- polar orthorhombic (Pca21) ZrO₂ with Ba on 6.25% of the cation sites and W on 6.25% of the cation sites, stress-free, one quasi-random Zr28Ba2W2O64 cell, single domain, axis 1 the long one and 3 along the polarization as counted from fluorite: PBEsol (remark: not checked against measurements; functionals disagree widely) e33 piezoelectric coefficient -2.64 C/m²
- gallium-doped wurtzite Al₀.₇₅Sc₀.₂₅N (8.33% of cation sites), (0001) film at -3% biaxial strain, one quasi-random Al32Sc12Ga4N48 cell, single domain: LDA (remark: not checked against measurements) e33 piezoelectric coefficient 1.41 C/m², e31 piezoelectric coefficient -0.81 C/m², e15 piezoelectric coefficient -0.53 C/m², effective piezoelectric stress coefficient e31,f of a clamped film -1.42 C/m²
- polar orthorhombic (Pca21) Hf0.5Zr0.5O2 with Gd on 6.25% of the cation sites and compensating vacancies on 1.56% of the O sites, (001) film at -3% biaxial strain, one quasi-random Hf15Zr15Gd2O63 cell, single domain, axis 1 the long one and 3 along the polarization as counted from fluorite: LDA (remark: not checked against measurements; functionals disagree widely) e33 piezoelectric coefficient -0.98 C/m²
- Ca-Si co-doped wurtzite Al₀.₆₇Sc₀.₃₃N with 2.08% Ca and 2.08% Si on the cation sites, stress-free, one quasi-random Al30Sc16SiCaN48 cell, single domain: LDA (remark: not checked against measurements) e33 piezoelectric coefficient 2.80 C/m², e31 piezoelectric coefficient -0.76 C/m², e15 piezoelectric coefficient -0.28 C/m², effective piezoelectric stress coefficient e31,f of a clamped film -2.84 C/m²
- polar orthorhombic (Pca21) ZrO2 with Y on 6.25% of the cation sites and F on 3.12% of the anion sites, stress-free, one quasi-random Zr30Y2O62F2 cell, single domain, axis 1 the long one and 3 along the polarization as counted from fluorite: HSE06 (remark: not checked against measurements) e33 piezoelectric coefficient -1.31 C/m², e31 piezoelectric coefficient -1.90 C/m², e32 piezoelectric coefficient -1.70 C/m², e15 piezoelectric coefficient -0.33 C/m², e24 piezoelectric coefficient 0.62 C/m²
- boron-doped wurtzite Al₀.₇₅Sc₀.₂₅N (8.33% of cation sites), (0001) film at +1% biaxial strain, one quasi-random Al32Sc12B4N48 cell, single domain: LDA (remark: not checked against measurements) e33 piezoelectric coefficient 2.87 C/m², e31 piezoelectric coefficient -0.60 C/m², e15 piezoelectric coefficient -0.20 C/m², effective piezoelectric stress coefficient e31,f of a clamped film -2.40 C/m²
- vacancy-compensated Pb-doped Pca2₁ HfO₂, Pb on 6.25% of cation sites and vacancies on 3.12% of O sites, stress-free, one quasi-random Hf30Pb2O62 cell, single domain, axis 1 the long one and 3 along the polarization as counted from fluorite: HSE06 (remark: not checked against measurements) e33 piezoelectric coefficient -1.17 C/m², e31 piezoelectric coefficient -1.90 C/m², e32 piezoelectric coefficient -1.57 C/m², e15 piezoelectric coefficient -0.34 C/m², e24 piezoelectric coefficient 0.45 C/m²
- wurtzite ZnO with Mg on 66.7% of the cation sites, (0001) film at +1% biaxial strain, one quasi-random Mg32Zn16O48 cell, single domain: r2SCAN+rVV10 (remark: not checked against measurements) e33 piezoelectric coefficient 1.93 C/m², e31 piezoelectric coefficient -0.67 C/m², e15 piezoelectric coefficient -0.39 C/m², effective piezoelectric stress coefficient e31,f of a clamped film -2.17 C/m²
- Be-Ge co-doped wurtzite GaN with 8.33% Be and 8.33% Ge on the cation sites, stress-free, one quasi-random Ga40Be4Ge4N48 cell, single domain: PBEsol (remark: not checked against measurements) e33 piezoelectric coefficient 0.64 C/m², e31 piezoelectric coefficient -0.40 C/m², e15 piezoelectric coefficient -0.26 C/m², effective piezoelectric stress coefficient e31,f of a clamped film -0.55 C/m²
- vacancy-compensated Yb-doped Pca2₁ ZrO₂, Yb on 6.25% of cation sites and vacancies on 1.56% of O sites, stress-free, one quasi-random Zr30Yb2O63 cell, single domain, axis 1 the long one and 3 along the polarization as counted from fluorite: HSE06 (remark: not checked against measurements) e33 piezoelectric coefficient -1.16 C/m², e31 piezoelectric coefficient -1.56 C/m², e32 piezoelectric coefficient -1.61 C/m², e15 piezoelectric coefficient -0.24 C/m², e24 piezoelectric coefficient 0.63 C/m²
- Ca-Hf co-doped wurtzite AlN with 16.7% Ca and 16.7% Hf on the cation sites, (0001) film at +3% biaxial strain, one quasi-random Al32Ca8Hf8N48 cell, single domain: r2SCAN (remark: not checked against measurements) e33 piezoelectric coefficient 2.41 C/m², e31 piezoelectric coefficient -0.43 C/m², e15 piezoelectric coefficient -0.09 C/m², effective piezoelectric stress coefficient e31,f of a clamped film -1.89 C/m²
- wurtzite AlN with Hf on 2.08% of the cation sites and C on 2.08% of the anion sites, stress-free, one quasi-random Al47HfCN47 cell, single domain: r2SCAN (remark: not checked against measurements) e33 piezoelectric coefficient 1.70 C/m², e31 piezoelectric coefficient -0.62 C/m², e15 piezoelectric coefficient -0.28 C/m², effective piezoelectric stress coefficient e31,f of a clamped film -1.11 C/m²